r2SCAN+SOC gives rhombohedral Ti$_2$HfNb$_2$C$_5$ (titanium hafnium niobium carbide) (R3m) a density of states within about 0.4 eV of the Fermi energy of 0.255 states/eV per atom.
r²SCAN gives Vac$_{\mathrm{O}}^{0}$ in cubic Sr$_2$TiCrO$_6$ (strontium titanium chromium oxide) (Fm$\bar{3}$m) (40-atom cell) a density of states within about 0.4 eV of the Fermi energy of 0.223 states/eV per atom, a spin polarization near E$_F$ of 100 %, a net μ$_{spin}$ per cell of 10 Bohr magnetons and a largest on-site spin moment of 2.379 Bohr magnetons.
HSEsol gives Mo$_{\mathrm{Ti}}$ in tetragonal intermetallic TiNi$_2$ZnAl$_4$ (I4/mmm) (1 in 4) a density of states within about 0.4 eV of the Fermi energy of 0.245 states/eV per atom.
mBEEF predicts that Cu$_{\mathrm{Pt}}$ in hexagonal ZrPtSi (zirconium platinum silicide) (P6$_3$mc) (1 in 12) has a density of states within about 0.4 eV of the Fermi energy of 0.285 states/eV per atom.
LDA predicts that tetragonal SSbSc (P4/nmm) (remark: doubtful) has a density of states within about 0.4 eV of the Fermi energy of 0.089 states/eV per atom.
OFR2 predicts that Pd$_{\mathrm{Ge}}^{0}$ in cubic GePdTe (P2$_1$3) (24-atom cell) has a density of states within about 0.4 eV of the Fermi energy of 0.378 states/eV per atom.
GGA-PBEsol gives B$_{\mathrm{i}}^{0}$ in trigonal YAlSi (yttrium aluminum silicide) (P31m) (27-atom cell) a density of states within about 0.4 eV of the Fermi energy of 0.384 states/eV per atom.
r2SCAN+SOC predicts that monoclinic Zr$_3$CoSi$_3$ (zirconium cobalt silicide) (C2/m) has a density of states within about 0.4 eV of the Fermi energy of 0.510 states/eV per atom.
HSE06 predicts that trigonal BaPtBiO$_6$ (barium platinum bismuth oxide) (P312) (remark: doubtful: the cells may differ in a second way, such as a distortion that only some of them made, so their differences needn't come from the stated change) has a density of states within about 0.4 eV of the Fermi energy of 0.560 states/eV per atom.
GGA-PBEsol gives Ag$_{\mathrm{Ru}}$ (next to 11 Cu and 1 Ru) in monoclinic intermetallic Ru$_3$Cu$_8$ (C2/m) (1 in 9) a density of states within about 0.4 eV of the Fermi energy of 0.968 states/eV per atom.
r²SCAN predicts that Ga$_{\mathrm{Ge}}$ in tetragonal Sr$_2$Pt$_3$Al$_4$Ge (strontium platinum aluminum germanide) (P$\bar{4}$m2) (1 in 4) has a density of states within about 0.4 eV of the Fermi energy of 0.455 states/eV per atom.
optB88-vdW gives trigonal TiPt$_3$Te$_8$ (titanium platinum telluride) (P$\bar{3}$m1) a density of states within about 0.4 eV of the Fermi energy of 0.519 states/eV per atom.